Calculated properties

formula, space group, method, interlayer spacing in the crystal [Å], closest atomic contact between neighboring layers [Å]
monoclinic aluminum hydroxide, #14, r²SCAN+rVV10, 4.60, 2.00
monoclinic K2Cu(C2O4)2·4H2O, #14, r²SCAN+rVV10, 7.29, 1.77
monoclinic Ni3(PO4)2·8H2O, #12, r²SCAN+U+rVV10, 6.44, 1.82
monoclinic Ba4Sr5Au2, #10, r²SCAN+rVV10, 17.62, 4.47
triclinic C5H6AgN3O3, #1, r²SCAN+rVV10, 6.83, 2.00
triclinic C5H8LiNO4, #1, r²SCAN+rVV10, 7.47, 1.82
monoclinic Ba6RhN, #12, r²SCAN+rVV10, 6.75, 4.70
monoclinic TiAs2Te6, #12, r²SCAN+rVV10, 6.27, 3.58
orthorhombic Y2FeC, #71, r²SCAN+rVV10, 6.41, 3.97
trigonal CoNbTe2, #156, r²SCAN+rVV10, 6.89, 3.95
orthorhombic RhBi3, #63, r²SCAN+rVV10, 6.41, 3.82
monoclinic NiSe2I, #12, r²SCAN+rVV10, 9.82, 4.00
monoclinic NpCl3F, #12, r²SCAN+rVV10, 5.30, 3.15
monoclinic AuMo6Te6, #5, r²SCAN+rVV10, 8.05, 3.88
orthorhombic FeVTe2, #53, r²SCAN+rVV10, 7.27, 4.01
monoclinic Sr6RhPd, #12, r²SCAN+rVV10, 6.36, 4.35
Ti2N2BrCl, Pmm2, r²SCAN+rVV10, 8.07, 3.75
monoclinic AsP2, #12, r²SCAN+rVV10, 5.51, 3.42
orthorhombic Ta2PdSe5, #63, r²SCAN+rVV10, 6.55, 3.64
monoclinic V4CTe5, #12, r²SCAN+rVV10, 8.29, 3.68
monoclinic tantalum triselenide, #11, r²SCAN+rVV10, 9.50, 3.37
monoclinic In(SeH)Se, #9, r²SCAN+rVV10, 6.88, 3.36
orthorhombic C10H8Cl2MnN2, #50, r²SCAN+rVV10, 5.95, 2.56
monoclinic Ba3CuAg, #12, r²SCAN+rVV10, 7.53, 4.17